Simulation summary

ωB97X-D3(BJ) predicts that the gas-phase reaction Mo(MeCp)(CO)(NO) + Si(OH)2(OSiH3)2 → MoH(OSi(OH)(OSiH3)2)(MeCp)(CO)(NO) (second reactant: a molecular model of a geminal silanol; surface modeled: silica) has a S(products) − S(reactants) at 298 K and 1 bar of -217.4 J/(mol K) and a zero-point energy correction to the reaction enthalpy of -0.1 kJ mol⁻¹.
LAK on r²SCAN geometries predicts that an In atom (bonded to 6 O at 2.11 to 2.34 Å) in amorphous In-Ga-O with In:Ga = 3:1 (undefected host, quenched structure no. 3) (remark: such values missed their lab check, which had only other elements; a learned potential made the glass) has an indium-115 quadrupolar coupling C_Q of -159 MHz.
B3LYP-D4/C-PCM predicts that the aqueous oxidation of the Ge-Si bond of GeH-Si at a corner of a ten-atom cage cut from silicon and capped with H, as on a (111) face, with Si elsewhere (a cluster model of SiGe) by HO2⁻ (microsolvated by 3 additional H2O, c(etchant) = 1 mol/L, oxidation in multiple steps) (remark: this method missed its lab check; ωB97M-V's barriers for Ge and SiGe are far above those from measured etch rates) has a ΔG at 25 °C from the lower to the upper of the two points defining the ωB97M-V barrier of 45.2 kJ mol⁻¹.
RPBE gives a vanadium substitutional in Pt (remark: the same calculation in PBEsol missed its lab check) a principal value of the isotropic elastic dipole tensor, P (positive = expansive) of -4.0 eV.
harmonic transition-state theory on optB88-vdW//rev-vdW-DF2 gives the reaction Al(C2H5)Cl* → AlCl* + C2H5* on Al-terminated γ-TiAl(110) (remark: the same calculation in rev-vdW-DF2 missed its lab check on barriers) a log₁₀ of the forward rate constant k<sub>f</sub> (s⁻¹) at 200 °C of 8.1, a log₁₀ of the forward rate constant k<sub>f</sub> (s⁻¹) at 300 °C of 8.8, a log₁₀ of the forward rate constant k<sub>f</sub> (s⁻¹) at 400 °C of 9.3 and a common logarithm of the rate constant of the back reaction in s⁻¹ per site, at 300 °C and unit coverages of 11.4.
r²SCAN+rVV10 predicts that the reaction MoO2Cl2 → MoOCl2* + O* (dissociative adsorption) on clean W(110) (1.13 nm² supercell) (remark: a structure isn't fully relaxed; the saddle covers only a later part of the step) has a ZPE correction to the activation barrier, measured from the start of the path of -0.01 eV and a ΔE<sub>ZPE</sub> of the TS with respect to the separated reactants of -0.01 eV.
ωB97M-V/SMD//B3LYP-D4 gives HCl-mediated In–N bond scission in the InN model cluster In(OH)F(H<sub>2</sub>O)-NHIn(OH)<sub>2</sub>(H<sub>2</sub>O) in water (3 additional explicit water molecules, 1 M preassociated etchant, incoming ligand binds to the metal first) (remark: this method missed its lab check; the change with temperature is unreliable; the metal has fewer neighbors than in many solids, so may react far more easily than its film; the metal may hold too few waters; ωB97M-V's barriers on metals are below measured ones; forms with a further bridge, which can be much lower, were left out) a largest free energy barrier at 80 °C measured from the reactants or any preceding minimum of 69.7 kJ mol⁻¹ and a log₁₀(k<sub>TST</sub>/s⁻¹) per bond (80 °C, [preassociated etchant] = 1 M) of 2.6.
PBEsol on r²SCAN geometries gives amorphous Ru<sub>80</sub>P<sub>20</sub> with one Ru atom replaced by Ti (averaged over sites) (remark: not checked against measurements; a learned potential made the glass) an E<sub>f</sub> of the substitutional defect relative to bulk Ti and bulk Ru of -1.80 eV.